{"compound": "InGaZnO4 in the amorphous phase", "system": "24 Zn atoms, melt-quench model no. 4, without defects", "method": "r2SCAN with semicore states", "remark": "such values missed their lab check; a learned potential made the glass", "avg. ⁶⁷Zn QCC magnitude (C_Q, all sites) [MHz]": 24.3, "mean absolute ⁶⁷Zn quadrupolar coupling constant C_Q over the 21 sites coordinated by 4 O atoms [MHz]": 23.1}